Calculated properties

Task: estimate the r2SCAN result for trigonal IrPd7Bi2Sb6 (space group P-3m1).
Answer: formation energy -0.4 eV/atom

Q: What does r2SCAN give for tetragonal SrY2Sc2Si2S (space group P4/nmm)?
A: The surface energy of the lowest termination of the easiest face is 0.44 J/m² and the work function of the lowest termination of the easiest face is 1.75 eV.